{"formula": "reaction Mo((CH3)3CN)2Cl2(g) + 2 HCHO(g) → Mo(s) + 3/2 CH3C(CH2)CH3(g) + 2 HCN(g) + 2 CO(g) + 3 H2(g) + 2 HCl(g)", "xc": "optB88-vdW//rev-vdW-DF2", "remark": "this method missed its lab check, putting depositions too far uphill", "electronic reaction energy [eV]": 6.86, "reaction free energy with each gas at 1 bar (200 °C) [eV]": 0.75, "reaction free energy with each gas at 1 bar (300 °C) [eV]": -0.31, "reaction free energy with each gas at 1 bar (400 °C) [eV]": -1.38}
{"formula": "amorphous Si3N4 with 4.3 NH2 and 4.3 NH per nm²", "case": "etch step (*N)2SiF2 + H2O(g) → (*N)SiF2(OH) + *NH (H2O breaking the Si-N back bond; once the site has reacted with 1 HF; the site also has a dative bond to *NH), at the Si that starts bonded to F at 1.64, F at 1.68, N at 1.86, N at 1.96 and N at 1.97 Å, whose 1.96 Å bond breaks, 1.16 nm² cell", "xc": "r2SCAN+rVV10", "remark": "its edge-sharing tetrahedra may be unusually reactive; one patch of a glass that a learned potential made; one site of one small amorphous model; other bonds change too; the surface is metastable, as it has a lower form", "length of the new Si-O bond in the product [Å]": 1.69, "length of the new N-H bond in the product [Å]": 1.02}
{"formula": "Q³ α-cristobalite SiO2(101) surface (4.9 SiOH nm⁻²)", "case": "band of the bend of OH bonded to Si (3 modes per cell) at the reacting site before the step O-HfCl3* + N2H4 → O-HfCl2(NHNH2)* + HCl (earlier: HfCl4 binds at O-H and loses Cl as HCl), in-plane cell area of 1.6 nm²", "xc": "r2SCAN+rVV10", "remark": "such values missed their lab check in r2SCAN+rVV10", "harmonic wavenumber of the band's lowest mode [cm-1]": 845, "harmonic wavenumber of the band's highest mode [cm-1]": 911, "harmonic wavenumber (as seen by a field normal to the surface) [cm-1]": 889, "harmonic wavenumber (as seen by a field parallel to the surface) [cm-1]": 882}
{"formula": "hexagonal Ru (ruthenium metal)", "sg": "P63/mmc", "case": "substitutional Sn solute on the Ru site at a coherent (10-12) twin boundary", "xc": "r²SCAN", "Bader charge of Sn (on the tighter site in the fault plane) [e]": 0.62, "distance from Sn to its nearest atom (on the tighter site in the fault plane) [Å]": 2.604, "Bader charge of Sn (far from the fault) [e]": 0.63, "distance from Sn to its nearest atom (far from the fault) [Å]": 2.716, "relaxation volume (far from the fault) [Å³]": 5.8}
{"formula": "tellurium-doped Si3Ge (P-4m2) with [Te_Si] = 1.5×10²¹ cm⁻³ (4.17% of that sublattice)", "case": "ordered alloy, periodic array of neutral dopants, site beside 2 Si and 2 Ge, at the undoped r2SCAN lattice, site symmetry mm2, no spin-orbit coupling", "xc": "r²SCAN", "remark": "not checked against measurements; another form is close in energy, and other methods may prefer it; the sampled k-points may miss some valleys", "Fermi level above the conduction band edge (undoped host with as many electrons in jellium) [eV]": 0.711}
{"formula": "3C-SiC (F-43m) with Al on 0.926% of the C sites (4.5×10²⁰ cm⁻³)", "case": "periodic array of neutral dopants, at the undoped r2SCAN lattice, no spin-orbit coupling", "xc": "LAK on r2SCAN geometries", "remark": "not checked against measurements", "shift of the valence band edge on doping (aligned at the host's cores) [eV]": -0.068, "spectral weight kept by the valence band edge [%]": 88, "share of the valence band edge on Al [%]": 0.4, "spin splitting of the valence band edge (minority minus majority) [eV]": 0.008, "shift of the conduction band edge on doping (aligned at the host's cores) [eV]": -0.002, "spectral weight kept by the conduction band edge [%]": 98}
{"formula": "tetragonal ZrIn2 intermetallic", "sg": "I41/amd", "case": "at the r2SCAN equilibrium geometry", "xc": "r2SCAN + Boltzmann transport with a constant mean free path", "remark": "not checked against measurements", "transverse orbital magnetoresistance Δρ/ρ (averaged over three axes, with field times mean free path at 100 T nm) [%]": 3.2, "transverse orbital magnetoresistance Δρ/ρ (averaged over three axes, with field times mean free path at 1000 T nm) [%]": 64, "longitudinal orbital magnetoresistance Δρ/ρ (averaged over three axes, with field times mean free path at 100 T nm) [%]": 1.3, "longitudinal orbital magnetoresistance Δρ/ρ (averaged over three axes, with field times mean free path at 1000 T nm) [%]": 28}
{"formula": "Al(CH3)3F* → Al(CH3)2F* + CH3* on Al-terminated γ-TiAl(110)", "xc": "rev-vdW-DF2", "Al-C distance in the transition state (breaking bond) [Å]": 2.45, "magnitude of the transition state's imaginary frequency (rigid slab) [cm-1]": 48, "net Bader charge on the adsorbate in the transition state [e]": -1.03, "zero-point correction to the forward barrier [eV]": 0.02}
{"formula": "CNH* dissociation to CN* + H* over Si-terminated TiSi(210) (lattice constants b < c < a)", "xc": "r2SCAN+rVV10//rev-vdW-DF2", "remark": "not checked against measurements", "reaction energy (each species adsorbed separately) [eV]": -0.06}
{"formula": "a-GaZnO (Ga:Zn = 5:1)", "case": "Ga atom (neighbours O at 1.83, 1.85 and 1.92 Å; nearest metal Ga at 2.79 Å; 1.84 Å from the defect) with the most spin in its sphere at an O vacancy holding one H (charge 0; as H on metal; the missing O was bonded to 2 Ga and 1 Zn; nearest metals Ga at 1.6 Å, Ga at 1.8 Å, Zn at 2.2 Å, Ga at 2.9 Å and Ga at 3.1 Å)", "xc": "r²SCAN", "remark": "a learned potential made the glass; it may ionize in a larger cell; this form is never the stable one in HSE06", "net s spin on the atom (in its PAW sphere) [electrons]": 0.151, "net p spin on the atom (in its PAW sphere) [electrons]": 0.110, "net d spin on the atom (in its PAW sphere) [electrons]": 0.006}
{"formula": "BCl3 adsorbed on Si(100)-(2×1), with one Cl on each dimer atom", "case": "coverage 0.85 per nm², intact", "xc": "RPA@PBEsol//r2SCAN+rVV10", "remark": "not checked against measurements", "adsorption energy (negative if bound) [eV]": -0.20}
{"formula": "single Ag atom on freestanding pristine monolayer ZrS2 in the 1T phase", "case": "adsorbed state, relaxed", "xc": "r2SCAN+rVV10", "Bader charge of Ag [e]": 0.51, "shortest Ag-S distance [Å]": 2.48, "shortest Ag-Zr distance [Å]": 3.38}
{"formula": "baddeleyite-type hafnium dioxide", "case": "Ir interstitial defect, net spin moment: 1 μB for charge +4, 0 μB for charge +3", "xc": "r²SCAN", "remark": "an unsure charge correction; such values missed their lab check", "emission width at 0 K (electron capture at charge +4) [eV]": 0.49}
{"formula": "Al2O3 glass", "case": "one Ne atom, guest in the most stable position of one cell, its centre 2.51 Å from the nearest atom of the empty glass, nearest guest–host pair Ne–O at 2.57 Å", "xc": "r2SCAN+rVV10", "remark": "not checked against measurements; a learned potential made the glass", "solution energy (from the free gas, negative if bound) [eV]": 0.21, "zero-point correction to the solution energy [eV]": 0.03}
{"formula": "gaseous GeMe2(OSiH3)", "case": "name: dimethyl(siloxo)germanium", "xc": "ωB97M-V//ωB97X-D3(BJ)", "remark": "not checked against measurements", "adiabatic electron affinity [eV]": 1.86}
{"formula": "non-crystalline InGaZnO4 formed by cooling at 270 kelvin per picosecond", "case": "Ga atom (bonded to 4 O; 3.54 Å from the defect) at an O vacancy (charge +2; the missing O was bonded to 2 In and 1 Ga; nearest metals Ga at 1.9 Å, In at 2.4 Å, In at 2.6 Å, Ga at 3.5 Å and Ga at 3.5 Å)", "xc": "r²SCAN", "remark": "not checked against measurements; a learned potential made the glass; without the cell's charged background, about 0.2 eV higher per unit of positive charge; with the core hole its sign may differ", "initial-state Ga 1s binding-energy shift (relative to its element's mean in the defect-free film) [eV]": 0.69, "initial-state Ga 1s binding-energy shift (relative to the same atom without the defect) [eV]": 0.03}